hexagonal C2PSZr4 [P-6m2] | DFT (r2SCAN) | elastic constant (C11) 317 GPa | elastic constant (C12) 91.5 GPa | elastic constant (C13) 106 GPa | elastic constant (C33) 347 GPa | elastic constant (C44) 144 GPa
hexagonal GeN3Ti4 [P63/mmc] | DFT (r2SCAN) | elastic constant (C11) 400 GPa | elastic constant (C12) 136 GPa | elastic constant (C13) 142 GPa | elastic constant (C33) 387 GPa | elastic constant (C44) 157 GPa
orthorhombic AlF3K2O4S [Pbcn] | DFT (r2SCAN) | elastic constant (C11) 58.9 GPa | elastic constant (C12) 27.8 GPa | elastic constant (C13) 16.0 GPa | elastic constant (C22) 60.0 GPa | elastic constant (C23) 14.7 GPa | elastic constant (C33) 102 GPa
monoclinic LaPt2Sr3 [C2/m] | DFT (r2SCAN) | elastic constant (C46) -0.8 GPa
Mn2PdO6 [C2/m] | r2SCAN+U+rVV10 | elastic constant (C11) 121 GPa | elastic constant (C12) 55.1 GPa | elastic constant (C13) 99.6 GPa | elastic constant (C22) 344 GPa | elastic constant (C23) 50.4 GPa | elastic constant (C33) 139 GPa
La6IrAg5 [Cmmm] | DFT (r2SCAN) | elastic constant (C11) 77.4 GPa | elastic constant (C12) 49.9 GPa | elastic constant (C13) 47.4 GPa | elastic constant (C22) 83.8 GPa | elastic constant (C23) 49.0 GPa | elastic constant (C33) 82.2 GPa
Zr3TiAs4 [P3m1] | DFT (r2SCAN) | elastic constant (C11) 188 GPa | elastic constant (C12) 84.2 GPa | elastic constant (C13) 93.5 GPa | elastic constant (C33) 217 GPa | elastic constant (C44) 114 GPa | elastic constant (C14) 2.8 GPa
Cu2Ru3O8 [C2/m] | DFT (r2SCAN) | elastic constant (C46) -1.6 GPa
monoclinic AgF9O2W2 [P2/c] | r2SCAN+rVV10 | elastic constant (C46) -1.5 GPa
triclinic C18H26K2N2O4S4 [P-1] | r2SCAN+rVV10 | elastic constant (C44) 9.7 GPa | elastic constant (C55) 6.0 GPa | elastic constant (C66) 13.8 GPa | elastic constant (C14) -2.2 GPa | elastic constant (C15) 2.5 GPa | elastic constant (C16) -3.4 GPa
Li2NiW2O8 [P-1] | r2SCAN+U | elastic constant (C45) 0.8 GPa | elastic constant (C46) 7.5 GPa | elastic constant (C56) -10.5 GPa
rhombohedral Cu2Ga4PdSr [R-3m] | DFT (r2SCAN) | elastic constant (C11) 148 GPa | elastic constant (C12) 62.7 GPa | elastic constant (C13) 39.0 GPa | elastic constant (C33) 115 GPa | elastic constant (C44) 37.2 GPa | elastic constant (C14) -21.7 GPa